r2SCAN+rVV10 and r2SCAN gives F7In3Se (P3m1, #156) an elastic stiffness constant C11 of 75.9 GPa, an elastic stiffness constant C12 of 26.0 GPa, an elastic stiffness constant C13 of 2.8 GPa, an elastic stiffness constant C33 of 11.9 GPa, an elastic stiffness constant C44 of 0.9 GPa and an elastic stiffness constant C14 of -0.3 GPa.
r2SCAN+U predicts that CdMn7O12 (Im-3) has an rms atomic displacement of cadmium per Cartesian direction at 0 K of 0.046 angstrom, an rms atomic displacement of manganese per Cartesian direction at 0 K of 0.040 angstrom and an rms atomic displacement of oxygen per Cartesian direction at 0 K of 0.060 angstrom.
hybrid DFT (HSE06) gives CdCs4F12Ni3 (R-3m, #166) an ε_inf of 2.40, a RI of 1.55, a birefringence magnitude of 0.011, a normal-incidence reflectance below the band gap of 0.047 and an electronic dipole polarizability of 25.4 Å³ per formula unit.
DFT (r2SCAN) gives Nb2SnTa (P42/mmc, #131) a maximum phonon energy of 28 meV.
HSE06+SOC predicts that p-type transport in AgPS4Zn (Pna21, #33) has a thermopower at 900 K for a doping level of 1e+18 cm⁻³ of 731 μV/K, a thermopower at 900 K for a doping level of 1e+19 cm⁻³ of 533 μV/K, a thermopower at 900 K for a doping level of 1e+20 cm⁻³ of 338 μV/K and a thermopower at 900 K for a doping level of 1e+21 cm⁻³ of 160 μV/K.
r2SCAN+rVV10 gives K2NaInAs2 (Ibam) (at 300 K) a lattice contribution to the thermal conductivity parallel to a of 1.8 W/(m·K), a phonon thermal conductivity along b of 1.2 W/(m·K) and a κL,c of 2.1 W/(m·K).
HSE06+SOC predicts that electrons in ZnAlON (Pmc21) has a (PF/τ)_max (300 K) of 2.3 ×10¹⁰ W/(m K² s), a (PF/τ)_max (600 K) of 6.2 ×10¹⁰ W/(m K² s) and a (PF/τ)_max (900 K) of 11 ×10¹⁰ W/(m K² s).
HSE06+SOC predicts that Ba2O2Sb2Se3 (C2/m, #12) has a thermoelectric power of the undoped crystal along its lowest-resistivity direction at 900 K of -460 μV/K, a Seebeck coefficient α without doping (second most conductive axis, T = 900 K) of 839 μV/K and an intrinsic S at T = 900 K along the principal axis with the smallest σ of 695 μV/K.
HSE06+SOC gives p-type transport in NaPSr (P-62m, #189) a maximum S²σ/τ at 300 K for abs(S) ≥ 100 μV/K of 4.0 ×10¹⁰ W/(m K² s).
PBEsol+SOC gives PbPt5Si (P4/mmm, #123) a temperature coefficient of resistance (TCR) at 300 K of 0.35 % per K, a ρ(77 K) of 6.8 micro-ohm cm, a ρ_wire (8 nm, 300 K, best of three axes) of 48 micro-ohm cm, an electronic mean free path λ at T = 300 K weighted by contribution to the current of 15 nm, a transport relaxation time τtr (Drude model, 300 K) of 28 fs and a carrier thermal conductivity at 300 K according to the Wiedemann–Franz law of 23 W/(m·K).
DFT (r2SCAN) predicts that Be2K2Na4O5 (P42/mnm, #136) (at 300 K) has a lattice contribution to the thermal conductivity parallel to a of 3.8 W/(m·K), a phonon thermal conductivity along b of 3.8 W/(m·K) and a κL,c of 2.0 W/(m·K).
DFT (r2SCAN) predicts that AsBaO6V (P21/c, #14) (at 300 K) has a median MFP of heat-carrying phonons of 19 nm, a median vg (heat carriers) of 2.3 km s⁻¹ and a median relaxation time of heat-carrying phonons of 7.2 ps.
r2SCAN+U predicts that BaFe2O14P4 (P-1, #2) (at 600 K) has a κL ∥ a (within one 100 nm grain) of 1.6 W/(m·K), a b-axis lattice thermal conductivity of a single 100 nm grain of 1.6 W/(m·K) and a c-axis κph within one 100 nm crystallite of 1.5 W/(m·K).
r2SCAN+SOC gives p-type transport in GeInS3 (P-31m, #162) a thermopower at 900 K for a doping level of 1e+18 cm⁻³ of 739 μV/K, a thermopower at 900 K for a doping level of 1e+19 cm⁻³ of 542 μV/K, a thermopower at 900 K for a doping level of 1e+20 cm⁻³ of 343 μV/K and a thermopower at 900 K for a doping level of 1e+21 cm⁻³ of 146 μV/K.
HSE06+SOC gives n-type carriers in Cs3F7Ge (P4/mbm, #127) a (PF/τ)_max (300 K) of 3.0 ×10¹⁰ W/(m K² s), a (PF/τ)_max (600 K) of 8.1 ×10¹⁰ W/(m K² s) and a (PF/τ)_max (900 K) of 14 ×10¹⁰ W/(m K² s).
DFT (r2SCAN) gives O8Pt3Sr2 (R-3m, #166) (at 600 K) a frequency ω at which the normalized cumulative κL reaches 50% of 62 1/cm and a frequency ω at which the normalized cumulative κL reaches 90% of 194 1/cm.